PBE run on ordered In0.5Ga0.25Al0.25O [#164] finished: enthalpy of formation = -1.77 eV atom⁻¹
PBE+D3(BJ) run on NbSSe [P-6m2], -1.5% uniaxial strain along [0001] finished: a-axis length = 3.364 Å, c-axis length = 23.34 Å, density = 5.923 g/cm3, average nearest-neighbor distance = 2.516 Å, minimum distance from Nb to its nearest neighbors = 2.461 Å, longest Nb bond length in the first coordination shell = 2.593 Å
MS2 run on hexagonal close-packed rhodium metal finished: DOS near EF (about ±0.2 eV) = 1.622 states/eV per atom
GFN1-xTB (tight binding) run on Ti4NbN5 [#12] finished: bulk modulus B0 = 239 GPa
PBEsol run on RePt2Ni [#123] finished: resistivity–mean free path product in the basal plane = 4.996 10⁻¹⁶ Ω m², bulk resistivity × MFP, c direction = 5.215 10⁻¹⁶ Ω m², Voigt-Reuss-Hill Poisson ratio ν_VRH = 0.342, speed of sound (longitudinal, polycrystalline) = 4.864 km s⁻¹, shear sound speed (polycrystalline) = 2.384 km s⁻¹, Debye characteristic temperature from elastic data = 332.6 K
PBEsol run on MoSeTe, sheet finished: enthalpy of formation = -0.30 eV atom⁻¹
PW91 run on ordered Zr0.5Ti0.5N [#123], (001) biaxial strain, ε = +2.4% finished: DOS near EF (about ±0.2 eV) = 0.447 states/eV per atom, average Fermi velocity = 6.897 10⁵ m/s
optB88-vdW run on In4P3Cl3 [#2], (001) biaxial strain, ε = +1% finished: DOS near EF (about ±0.2 eV) = 0.402 states/eV per atom, ΔE vs. the undeformed cell = 1.107 meV/atom, average in-plane normal stress (+ tensile, − compressive) = 0.615 GPa